{"formula": "LaPuCl₆", "sg": "P6̄, no. 174", "xc": "r2SCAN+rVV10", "sizes of spin moments (with spin-orbit coupling, Pu) [μB]": 4.60, "net spin moment (with spin-orbit coupling) [μB per formula unit]": 4.84}
{"formula": "C₁₂H₁₇N₃O₂S", "sg": "Pc, no. 7", "xc": "r2SCAN+rVV10", "distance to the next valence band [eV]": 0.00}